Simulation summary

DFT-r2SCAN run on Sc2Ni2Ge (Immm) finished: electron occupation of the 3d subshell per scandium atom = 1.9, DOS-weighted average of E − E_F over occupied Sc 3d states = -2.21 eV, electron occupation of the 3d subshell per nickel atom = 8.9, DOS-weighted average of E − E_F over occupied Ni 3d states = -2.28 eV, electron occupation of the 4s subshell per germanium atom = 1.4, DOS-weighted average of E − E_F over occupied Ge 4s states = -9.52 eV
DFT-r2SCAN run on Ni9InSb2 (P4/mmm, no. 123) finished: electron occupation of the 3d subshell per nickel atom = 8.9, DOS-weighted average of E − E_F over occupied Ni 3d states = -1.91 eV, electron occupation of the 5s subshell per indium atom = 1.3, DOS-weighted average of E − E_F over occupied In 5s states = -6.78 eV, electron occupation of the 5p subshell per indium atom = 2.5, DOS-weighted average of E − E_F over occupied In 5p states = -4.13 eV